DFT results

harmonic transition-state theory on rev-vdW-DF2 gives the reaction Rh(cyclo[CH2CHCHCHCHCH])* → Rh* + cyclo[CH2CHCHCHCHCH]* on Rh(211) (remark: this method missed its lab check on barriers) a log₁₀ of the forward rate constant k_f (s⁻¹) at 200 °C of 6.4, a log₁₀ of the forward rate constant k_f (s⁻¹) at 300 °C of 7.5, a log₁₀ of the forward rate constant k_f (s⁻¹) at 400 °C of 8.3 and a log10 of the reverse rate constant in s⁻¹ at 300 °C, per site at unit coverages of 8.1.
harmonic transition-state theory on rev-vdW-DF2 gives CH3CHC(ads) → CH2CHC(ads) + H(ads) on the Ru(10-11) surface (remark: this method missed its lab check on barriers) a log₁₀ of the forward rate constant k_f (s⁻¹) at 200 °C of 10.7, a log₁₀ of the forward rate constant k_f (s⁻¹) at 300 °C of 11.0, a log₁₀ of the forward rate constant k_f (s⁻¹) at 400 °C of 11.2 and a log10 of the reverse rate constant in s⁻¹ at 300 °C, per site at unit coverages of 6.6.
harmonic transition-state theory on RPBE//rev-vdW-DF2 predicts that the reaction Mo((CH3)3CN)2(CH3NCH2)(N(CH3)2)* → Mo((CH3)3CN)2(N(CH3)2)* + CH3NCH2* on Mo(321) has a log₁₀ of the forward rate constant k_f (s⁻¹) at 200 °C of 9.0, a log₁₀ of the forward rate constant k_f (s⁻¹) at 300 °C of 9.6, a log₁₀ of the forward rate constant k_f (s⁻¹) at 400 °C of 10.1 and a log10 of the reverse rate constant in s⁻¹ at 300 °C, per site at unit coverages of -7.6.
harmonic transition-state theory on optB88-vdW//rev-vdW-DF2 predicts that CH3Cl(ads) → CH3(ads) + Cl(ads) on the Ir(111) surface (remark: the same calculation in rev-vdW-DF2 missed its lab check on barriers; a stray imaginary mode, so a lower structure may lie near; the program warned about an electronic state) has a log₁₀ of the forward rate constant k_f (s⁻¹) at 200 °C of 2.1, a log₁₀ of the forward rate constant k_f (s⁻¹) at 300 °C of 4.0, a log₁₀ of the forward rate constant k_f (s⁻¹) at 400 °C of 5.5, a log10 of the reverse rate constant in s⁻¹ at 300 °C, per site at unit coverages of -4.3 and a common logarithm of the reaction probability per molecule striking the surface from the gas at 300 °C of -6.5.
harmonic transition-state theory on optB88-vdW//rev-vdW-DF2 predicts that *Mo(HI)N → *MoN + *HI on β-Mo2N(001) (Mo/N-terminated) (remark: the same calculation in rev-vdW-DF2 missed its lab check on barriers) has a log₁₀ of the forward rate constant k_f (s⁻¹) at 200 °C of 9.3, a log₁₀ of the forward rate constant k_f (s⁻¹) at 300 °C of 9.9, a log₁₀ of the forward rate constant k_f (s⁻¹) at 400 °C of 10.4 and a log10 of the reverse rate constant in s⁻¹ at 300 °C, per site at unit coverages of 11.3.